First-principles data

* amorphous InGaZnO4 (cooled at 3 K/ps), O atom (neighbours Ga at 1.88 Å (which has 4 O), Ga at 1.92 Å (3 O), Zn at 1.98 Å (4 O), Zn at 2.19 Å (4 O); 2.12 Å from the defect) at an O vacancy (charge 0; the missing O was bonded to 1 In, 1 Ga and 1 Zn; nearest metals Ga at 1.5 Å, Zn at 1.8 Å, In at 1.8 Å, In at 3.4 Å and Zn at 3.4 Å): LAK on r2SCAN geometries (remark: such values missed their lab check; a learned potential made the glass) C_Q (e²qQ/h) of ¹⁷O 2.73 MHz, EFG asymmetry parameter η 0.38